First-principles data

monoclinic RhAu3Sb2 (space group P2_1/m, no. 11) by r2SCAN+rVV10 → density 13.05 g/cm³, energy above competing phases 55 meV/atom, cohesive energy 4.01 eV/atom, states at Fermi level 0.26 per eV per atom
CoMnO3 (space group R-3) by r2SCAN+U → density 5.55 g/cm³, energy above competing phases -7 meV/atom
hexagonal In2W3N6 (space group P6_3/mcm, no. 193), without spin polarization by r²SCAN → density 11.41 g/cm³, cohesive energy 5.56 eV/atom, states at Fermi level 0.056 per eV per atom
B-phase VO2 by r2SCAN+U → density 4.04 g/cm³, energy above competing phases 8 meV/atom, states at Fermi level 0.25 per eV per atom [experiment: density 4.05 g/cm³ (VO2(B))]
orthorhombic Nb2InSn (space group Imm2, no. 44) by r²SCAN → density 8.49 g/cm³, energy above competing phases 103 meV/atom, cohesive energy 4.70 eV/atom, states at Fermi level 0.52 per eV per atom
BiSb2S5 (space group C2/m) by r2SCAN+rVV10 → density 5.07 g/cm³, energy above competing phases 62 meV/atom, cohesive energy 3.22 eV/atom
NbPO5 (space group C2/c) by r²SCAN → density 4.09 g/cm³, cohesive energy 5.90 eV/atom
hexagonal In2O (space group P6_222, no. 180) by r²SCAN → density 5.96 g/cm³, energy above competing phases 107 meV/atom, cohesive energy 3.47 eV/atom, states at Fermi level 0.11 per eV per atom [experiment: In2O (phase not stated): density 6.99 g/cm³]
trigonal MgSn3As2Br2 (space group P-3m1, no. 164) by r2SCAN+rVV10 → density 5.08 g/cm³, energy above competing phases 98 meV/atom, cohesive energy 3.26 eV/atom, states at Fermi level 0.22 per eV per atom
triclinic BaRh2Ge2As4 (space group P-1, no. 2) by r²SCAN → density 6.77 g/cm³, energy above competing phases 299 meV/atom, cohesive energy 3.93 eV/atom, states at Fermi level 0.24 per eV per atom
orthorhombic BaHf5Sn3 (space group Pmmm, no. 47) by r²SCAN → density 10.16 g/cm³, energy above competing phases 110 meV/atom, cohesive energy 5.19 eV/atom, states at Fermi level 0.79 per eV per atom
monoclinic MgCdSi (space group Pm, no. 6) by r²SCAN → density 4.32 g/cm³, energy above competing phases 75 meV/atom, cohesive energy 2.51 eV/atom, states at Fermi level 0.15 per eV per atom
monoclinic AlRhZrO5 (space group Cc, no. 9) by r²SCAN → density 6.06 g/cm³, energy above competing phases 55 meV/atom, cohesive energy 6.29 eV/atom
monoclinic YMnInO5 (space group P2_1/c, no. 14) by r2SCAN+U → density 5.98 g/cm³, energy above competing phases 123 meV/atom
La4NiTi2N7 (space group P42/mmc) by r²SCAN → density 6.31 g/cm³, energy above competing phases 6 meV/atom, cohesive energy 6.05 eV/atom, states at Fermi level 0.07 per eV per atom
monoclinic NbCO4 (space group P2_1/c, no. 14) by r2SCAN+rVV10 → density 3.41 g/cm³, energy above competing phases 91 meV/atom, cohesive energy 6.45 eV/atom
monoclinic Ba2(AsO4)F (space group C2/m, no. 12) by r²SCAN → density 5.37 g/cm³, energy above competing phases 85 meV/atom, cohesive energy 5.15 eV/atom
trigonal Mo5N4 (space group P-31m, no. 162) by r²SCAN → density 8.75 g/cm³, energy above competing phases 49 meV/atom, cohesive energy 5.69 eV/atom, states at Fermi level 0.34 per eV per atom
rhombohedral La12V6Sn (space group R-3, no. 148), without spin polarization by r²SCAN → density 6.20 g/cm³, cohesive energy 3.92 eV/atom, states at Fermi level 1.152 per eV per atom
cubic Sc4N (space group I-43m, no. 217) by r²SCAN → density 3.24 g/cm³, energy above competing phases 99 meV/atom, cohesive energy 4.96 eV/atom, states at Fermi level 0.74 per eV per atom
Co2PtSb (space group I-4m2) by r²SCAN → density 12.60 g/cm³, cohesive energy 4.38 eV/atom, states at Fermi level 0.504 per eV per atom
hexagonal TaN (space group P-6, no. 174) by r²SCAN → density 14.65 g/cm³, cohesive energy 7.70 eV/atom, states at Fermi level 0.06 per eV per atom [experiment: TaN (hexagonal, P-62m): cohesive energy 7.8 eV per atom (atomization enthalpy at 298 K, thermochemical cycle); TaN (phase not stated): density 13.7 g/cm³]
triclinic ScAs3S6 (space group P1, no. 1) by r2SCAN+rVV10 → density 3.11 g/cm³, energy above competing phases 37 meV/atom, states at Fermi level 0.05 per eV per atom
YBiCoS5 (space group P1) by r2SCAN+rVV10 → density 5.37 g/cm³, energy above competing phases 53 meV/atom, cohesive energy 4.44 eV/atom, states at Fermi level 0.11 per eV per atom
trigonal SrNiIrO6 (space group P312, no. 149) by r2SCAN+U → density 6.13 g/cm³, energy above competing phases 55 meV/atom
orthorhombic CaMoO3 (space group Cmcm, no. 63) by r2SCAN+U → density 4.67 g/cm³, energy above competing phases 267 meV/atom [experiment: CaMoO3 (perovskite type, Pnma): density 5.171 g/cm³ (X-ray cell volume)]
monoclinic CaMnTiN3 (space group C2/m, no. 12) by r²SCAN → density 4.42 g/cm³, energy above competing phases 1 meV/atom, cohesive energy 5.35 eV/atom
rhombohedral ScTa3N6 (space group R3, no. 146) by r²SCAN → density 9.53 g/cm³, energy above competing phases 80 meV/atom, cohesive energy 7.04 eV/atom
wurtzite InP (space group P6_3mc, no. 186) by r2SCAN+rVV10 → density 4.75 g/cm³, cohesive energy 3.44 eV/atom [experiment: InP (F-43m): density 4.79 g/cm³ (theoretical density), cohesive energy 3.48 eV per atom]
rhombohedral Mg5O3 (space group R-3m, no. 166) by r²SCAN → density 2.87 g/cm³, energy above competing phases 136 meV/atom, cohesive energy 4.23 eV/atom, states at Fermi level 0.13 per eV per atom
ZnFe2GeN4 (space group R-3m) by r²SCAN → density 6.15 g/cm³, energy above competing phases 301 meV/atom, cohesive energy 4.17 eV/atom
hexagonal RbKBa5MgFe4W2O19 (space group P6_3mc, no. 186) by r²SCAN → density 5.95 g/cm³, cohesive energy 5.59 eV/atom